DFT results

Hg₂MgTe₃ in Cc, Br substituting for Te (site 1 of 3), 1 of 18 replaced / DFT-r2SCAN / lattice constant a: 8.035 Å / lattice constant b: 13.93 Å / lattice constant c: 8.055 Å / mean distance from the doped site to its 4 nearest neighbours: 3.156 Å / change in volume per atom: 1.483 %
Ga₄MgSr in P6/mmm / DFT-PBEsol (remark: without LO-TO splitting) / highest zone-center phonon frequency: 211 cm⁻¹